Calculated properties

orthorhombic AlGa2N3 (No. 36) was studied in r2SCAN+rVV10, where its ρ_calc equals 5.25 g/cm3, its decomposition energy (negative if stable) equals 4 meV/atom and its atomisation energy per atom equals 5.06 eV per atom.

hexagonal Ga2La (No. 191) was studied in r²SCAN, where its ρ_calc equals 6.45 g/cm3, its decomposition energy (negative if stable) equals -73 meV/atom, its atomisation energy per atom equals 4.02 eV per atom and its DOS at EF equals 0.45 per eV per atom.

Within band alignment in G0W0 (on r2SCAN's bands), the (10-1) surface of Si4O7Te (Cm) is found to have a G0W0 ionization potential of the most stable surface of 8.01 eV and an electron affinity χ of the lowest-energy surface from G_0W_0 of 1.71 eV.

hexagonal FeNi3 (No. 194) was studied in r²SCAN, where its area-weighted mean surface energy from the Wulff construction equals 2.40 J m-2, its Wulff area fraction of the main facet family equals 37 %, its degree of flatness of the equilibrium particle shape equals 1.01, its particle elongation (Gibbs–Wulff construction) equals 1, its sphericity of the equilibrium crystal shape equals 0.95 and its formation energy of a 5 nm nanoparticle equals 0.096 eV per atom.

Within r²SCAN, monoclinic O32Rh16Sr5 (No. 8) is found to have a volume per atom of 14.0 Å³ per atom.

Within r2SCAN+rVV10, orthorhombic AcAsCdSe (No. 59) is found to have a volume per atom of 28.6 Å³ per atom.

orthorhombic CdMg4Se4Te (No. 44) was studied in r2SCAN+rVV10, where its net spin moment equals 0.00 Bohr magnetons per atom.

The (010) surface of monoclinic Li2MgSbSe4Tl (No. 8) was studied in r2SCAN+rVV10, where its surface energy equals 0.53 J m-2.